Computed values

Within r2SCAN, PrP5 in P2_1/m is found to have a bulk over shear modulus of 1.75, a longitudinal sound speed of 5.50 km/s, a transverse sound speed of 3.13 km/s, a mean sound speed of 3.48 km/s, a Debye temperature of 370 K and a minimum lattice thermal conductivity of 0.84 W/(m K).

Within r2SCAN+rVV10, C2H8I2N4S2 in C2/c is found to have a bulk over shear modulus of 1.98, a longitudinal sound speed of 3.04 km/s, a transverse sound speed of 1.67 km/s, a mean sound speed of 1.86 km/s, a Debye temperature of 231 K and a minimum lattice thermal conductivity of 0.61 W/(m K).

Within r2SCAN+rVV10, BaLa2Se4 in Cmcm is found to have a bulk over shear modulus of 2.36, a longitudinal sound speed of 3.85 km/s, a transverse sound speed of 2.00 km/s, a mean sound speed of 2.24 km/s, a Debye temperature of 209 K and a minimum lattice thermal conductivity of 0.43 W/(m K).

Within r2SCAN, RhPd5Zn6 in Cmmm (remark: metallic, and in good metals electrons carry most of the heat) is found to have a bulk over shear modulus of 3.81, a longitudinal sound speed of 4.67 km/s, a transverse sound speed of 2.06 km/s, a mean sound speed of 2.32 km/s, a Debye temperature of 289 K and a minimum lattice thermal conductivity of 0.85 W/(m K).

Within r2SCAN, Fe2NiB in Pnma (remark: metallic, and in good metals electrons carry most of the heat) is found to have a bulk over shear modulus of 2.29, a longitudinal sound speed of 6.47 km/s, a transverse sound speed of 3.40 km/s, a mean sound speed of 3.80 km/s, a Debye temperature of 530 K and a minimum lattice thermal conductivity of 1.6 W/(m K).

Within r2SCAN, Ti3GaCN in P-3m1 (remark: metallic, and in good metals electrons carry most of the heat) is found to have a bulk over shear modulus of 1.36, a longitudinal sound speed of 8.13 km/s, a transverse sound speed of 4.96 km/s, a mean sound speed of 5.48 km/s, a Debye temperature of 709 K and a minimum lattice thermal conductivity of 1.9 W/(m K).

Within r2SCAN, Ca5Cu2Rh2O12 in P1 is found to have a bulk over shear modulus of 2.48, a longitudinal sound speed of 5.76 km/s, a transverse sound speed of 2.95 km/s, a mean sound speed of 3.30 km/s, a Debye temperature of 422 K and a minimum lattice thermal conductivity of 1.2 W/(m K).

ScNiPt2 in P4/mmm was studied in r2SCAN (remark: metallic, and in good metals electrons carry most of the heat), where its bulk over shear modulus equals 2.03, its longitudinal sound speed equals 4.86 km/s, its transverse sound speed equals 2.65 km/s, its mean sound speed equals 2.95 km/s, its Debye temperature equals 359 K and its minimum lattice thermal conductivity equals 0.94 W/(m K).

Mn5GeSi2 in Amm2 was studied in r2SCAN (remark: metallic, and in good metals electrons carry most of the heat), where its bulk over shear modulus equals 1.74, its longitudinal sound speed equals 6.23 km/s, its transverse sound speed equals 3.55 km/s, its mean sound speed equals 3.95 km/s, its Debye temperature equals 499 K and its minimum lattice thermal conductivity equals 1.3 W/(m K).

Within r2SCAN, Sc3ZrRu4 in R-3m (remark: metallic, and in good metals electrons carry most of the heat) is found to have a bulk over shear modulus of 2.34, a longitudinal sound speed of 5.68 km/s, a transverse sound speed of 2.96 km/s, a mean sound speed of 3.32 km/s, a Debye temperature of 388 K and a minimum lattice thermal conductivity of 1.0 W/(m K).

Ni3ZnGa2 in P4/mmm was studied in r2SCAN (remark: metallic, and in good metals electrons carry most of the heat), where its bulk over shear modulus equals 3.85, its longitudinal sound speed equals 5.12 km/s, its transverse sound speed equals 2.25 km/s, its mean sound speed equals 2.54 km/s, its Debye temperature equals 332 K and its minimum lattice thermal conductivity equals 1.0 W/(m K).

Within r2SCAN, ScMgCu4Sn2 in P4/mmm (remark: metallic, and in good metals electrons carry most of the heat) is found to have a bulk over shear modulus of 2.71, a longitudinal sound speed of 4.55 km/s, a transverse sound speed of 2.26 km/s, a mean sound speed of 2.54 km/s, a Debye temperature of 300 K and a minimum lattice thermal conductivity of 0.79 W/(m K).

Within r2SCAN, Ca5In4Al in P4/mmm (remark: metallic, and in good metals electrons carry most of the heat) is found to have a bulk over shear modulus of 1.63, a longitudinal sound speed of 4.11 km/s, a transverse sound speed of 2.39 km/s, a mean sound speed of 2.65 km/s, a Debye temperature of 261 K and a minimum lattice thermal conductivity of 0.54 W/(m K).

Within r2SCAN+rVV10, C7H8N2O4 in P-1 is found to have a bulk over shear modulus of 2.35, a longitudinal sound speed of 4.32 km/s, a transverse sound speed of 2.25 km/s, a mean sound speed of 2.52 km/s, a Debye temperature of 356 K and a minimum lattice thermal conductivity of 1.1 W/(m K).

TiTaRh2 in P4/mmm was studied in r2SCAN (remark: metallic, and in good metals electrons carry most of the heat), where its bulk over shear modulus equals 2.65, its longitudinal sound speed equals 5.44 km/s, its transverse sound speed equals 2.72 km/s, its mean sound speed equals 3.05 km/s, its Debye temperature equals 368 K and its minimum lattice thermal conductivity equals 0.99 W/(m K).

Within r2SCAN+U, MgNiCo3O8 in R-3m is found to have a bulk over shear modulus of 1.75, a longitudinal sound speed of 6.43 km/s, a transverse sound speed of 3.66 km/s, a mean sound speed of 4.07 km/s, a Debye temperature of 553 K and a minimum lattice thermal conductivity of 1.6 W/(m K).